First-principles data

We ran r2SCAN+SOC on a neutral Mo vacancy defect in TiMoAlN (space group P-3m1) (32-atom cell, from the pure elements) and found that its formation energy E_f is 0.49 eV.